Within GGA-PBE, V$_2$TaNbO$_8$ in Imm2, orthorhombic (under uniaxial strain of -1.6% in the [010] direction) is found to have a longest V bond length in the first coordination shell of 2.048 Å and an average transverse strain of 0.313 %.
W3VS8 in Pmm2 (-0.8% uniaxial strain along [100]) was studied in PBE+D3(BJ), where its longest V bond length in the first coordination shell equals 2.364 Å and its average transverse strain equals 0.132 %.
Ta$_2$TiVC$_4$ in C2/m, monoclinic (under uniaxial strain of -2% in the [010] direction) was studied in GGA-PBEsol, where its longest V bond length in the first coordination shell equals 2.138 Å and its average transverse strain equals 0.483 %.
Within GGA-PBE, TaVMoSi$_6$ in P2, monoclinic (under an applied pressure of 1.5 GPa) is found to have a longest V bond length in the first coordination shell of 2.772 Å and a volumetric change of -0.795 %.
NbWV$_2$O$_8$ in Cmm2, orthorhombic was studied in GGA-PBEsol, where its longest V bond length in the first coordination shell equals 2.116 Å.
Within r²SCAN, VHf$_2$NbC$_4$ in Pmmm, orthorhombic (-2% (001) biaxial strain) is found to have a longest V bond length in the first coordination shell of 2.203 Å and an out-of-plane strain ε$_⊥$ for the (001) orientation of 1.109 %.
Within GGA-PBEsol, V$_2$SeS in C2/m, monoclinic (under uniaxial strain of -0.75% in the [010] direction) is found to have a longest V bond length in the first coordination shell of 2.741 Å and an average transverse strain of 0.180 %.
ScVGe$_4$ in F222, orthorhombic (+1% (010) biaxial strain) was studied in GGA-PBE, where its longest V bond length in the first coordination shell equals 2.959 Å and its out-of-plane strain ε$_⊥$ for the (010) orientation equals -0.324 %.
V12AlSn3 in Pmmm (at 20 GPa) was studied in r²SCAN, where its longest V bond length in the first coordination shell equals 2.967 Å and its volumetric change equals -9.041 %.
Hf$_2$VC$_3$ in C2/m, monoclinic (under uniaxial strain of +1% in the [010] direction) was studied in GGA-PBE, where its longest V bond length in the first coordination shell equals 2.227 Å and its average transverse strain equals -0.206 %.
NbVO5 in Pnma (+3.6% biaxial strain in the (001) plane) was studied in GGA-PBEsol, where its longest V bond length in the first coordination shell equals 1.776 Å and its out-of-plane strain ε$_⊥$ for the (001) orientation equals -4.354 %.
Within GGA-PBE, MoVC$_2$ in Pmma, orthorhombic (+1% (010) biaxial strain) is found to have a longest V bond length in the first coordination shell of 2.159 Å and an out-of-plane strain ε$_⊥$ for the (010) orientation of -0.615 %.
Within r²SCAN, VW$_2$MoSi$_8$ in P2/m, monoclinic (+1% (010) biaxial strain) is found to have a longest V bond length in the first coordination shell of 2.615 Å and an out-of-plane strain ε$_⊥$ for the (010) orientation of -0.305 %.
HfTi$_2$VO$_8$ in Cmmm, orthorhombic was studied in DFT-LDA, where its longest V bond length in the first coordination shell equals 1.953 Å.
MnVP$_2$ in Pmn2$_1$, orthorhombic (under uniaxial strain of -3% in the [100] direction) was studied in GGA-PBEsol, where its longest V bond length in the first coordination shell equals 2.384 Å and its average transverse strain equals 0.752 %.
Within GGA-PBEsol, NaV2O5 in Pmmn (at 12 GPa) is found to have a longest V bond length in the first coordination shell of 1.974 Å and a volumetric change of -19.49 %.